{"formula": "Ga3P2As", "sg": "P3m1", "case": "-1.5% biaxial strain in the (0001) plane", "xc": "GFN1-xTB (tight binding)", "strain-induced change in total energy [meV atom⁻¹]": 4.761, "mean in-plane stress (negative in compression) [GPa]": -2.281}